{"compound": "Zr3CoAl3Si2", "space_group": "P-62m", "method": "DFT (r2SCAN)", "CIE L*": 77, "a* value": 1, "b* (CIELAB color)": 1, "CIELAB chroma": 1}
{"compound": "SiP4H8", "space_group": "P21/c", "method": "hybrid DFT (HSE06)", "calculated minimum vertical gap between the valence and conduction bands [eV]": 4.45, "calculated band gap including spin-orbit coupling [eV]": 4.28}